Computed values

CrPrB4 in Pbam by r2SCAN -> ħω_p 1.05 eV, rms band velocity at the Fermi level 2.87 ×10⁵ m/s, ρ_0λ product 132 ×10⁻¹⁶ Ω m², lowest Drude plasma frequency 0.87 eV, largest intraband plasma frequency 1.26 eV, ρλ product along the best axis 96.0 ×10⁻¹⁶ Ω m²
Ba3Pd3Zn2 in Cmcm by r2SCAN -> ħω_p 2.39 eV, rms band velocity at the Fermi level 3.71 ×10⁵ m/s, ρ_0λ product 33.5 ×10⁻¹⁶ Ω m², lowest Drude plasma frequency 1.96 eV, largest intraband plasma frequency 2.79 eV, ρλ product along the best axis 25.5 ×10⁻¹⁶ Ω m²
Ga10CoLa3 in Pmmm by r2SCAN -> ħω_p 3.04 eV, rms band velocity at the Fermi level 4.66 ×10⁵ m/s, ρ_0λ product 26.2 ×10⁻¹⁶ Ω m², lowest Drude plasma frequency 1.79 eV, largest intraband plasma frequency 3.59 eV, ρλ product along the best axis 19.6 ×10⁻¹⁶ Ω m²
Pt4Pd2La2P in I4/mmm by r2SCAN -> ħω_p 3.99 eV, rms band velocity at the Fermi level 5.37 ×10⁵ m/s, ρ_0λ product 18.2 ×10⁻¹⁶ Ω m², lowest Drude plasma frequency 2.52 eV, largest intraband plasma frequency 4.55 eV, ρλ product along the best axis 13.7 ×10⁻¹⁶ Ω m²
Os2LuSi2 in I4/mmm by r2SCAN -> ħω_p 4.76 eV, rms band velocity at the Fermi level 5.22 ×10⁵ m/s, ρ_0λ product 11.8 ×10⁻¹⁶ Ω m², lowest Drude plasma frequency 4.49 eV, largest intraband plasma frequency 5.26 eV, ρλ product along the best axis 9.60 ×10⁻¹⁶ Ω m²
ZnPtPd in Cm by r2SCAN -> ħω_p 5.70 eV, rms band velocity at the Fermi level 6.18 ×10⁵ m/s, ρ_0λ product 10.1 ×10⁻¹⁶ Ω m², lowest Drude plasma frequency 4.97 eV, largest intraband plasma frequency 6.41 eV, ρλ product along the best axis 7.76 ×10⁻¹⁶ Ω m²
PtVSe5 in Cmcm by r2SCAN+rVV10 -> ħω_p 3.21 eV, rms band velocity at the Fermi level 6.48 ×10⁵ m/s, ρ_0λ product 32.8 ×10⁻¹⁶ Ω m², lowest Drude plasma frequency 0.63 eV, largest intraband plasma frequency 4.21 eV, ρλ product along the best axis 20.0 ×10⁻¹⁶ Ω m²
Al4CuPtY2 in Amm2 by r2SCAN -> ħω_p 3.41 eV, rms band velocity at the Fermi level 6.03 ×10⁵ m/s, ρ_0λ product 26.2 ×10⁻¹⁶ Ω m², lowest Drude plasma frequency 2.37 eV, largest intraband plasma frequency 4.13 eV, ρλ product along the best axis 18.1 ×10⁻¹⁶ Ω m²
Pd9Ti2Te in P4/mmm by r2SCAN -> ħω_p 3.07 eV, rms band velocity at the Fermi level 3.21 ×10⁵ m/s, ρ_0λ product 19.9 ×10⁻¹⁶ Ω m², lowest Drude plasma frequency 2.02 eV, largest intraband plasma frequency 3.47 eV, ρλ product along the best axis 15.8 ×10⁻¹⁶ Ω m²
AuZrSc2N in P4/mmm by r2SCAN -> ħω_p 2.86 eV, rms band velocity at the Fermi level 2.89 ×10⁵ m/s, ρ_0λ product 20.5 ×10⁻¹⁶ Ω m², lowest Drude plasma frequency 2.79 eV, largest intraband plasma frequency 3.01 eV, ρλ product along the best axis 20.3 ×10⁻¹⁶ Ω m²
InZr4Si in P4/mcc by r2SCAN -> ħω_p 3.08 eV, rms band velocity at the Fermi level 3.09 ×10⁵ m/s, ρ_0λ product 17.3 ×10⁻¹⁶ Ω m², lowest Drude plasma frequency 2.89 eV, largest intraband plasma frequency 3.44 eV, ρλ product along the best axis 14.9 ×10⁻¹⁶ Ω m²
Ca4NiGa in C2/c by r2SCAN -> ħω_p 2.25 eV, rms band velocity at the Fermi level 3.03 ×10⁵ m/s, ρ_0λ product 31.9 ×10⁻¹⁶ Ω m², lowest Drude plasma frequency 2.05 eV, largest intraband plasma frequency 2.39 eV, ρλ product along the best axis 28.0 ×10⁻¹⁶ Ω m²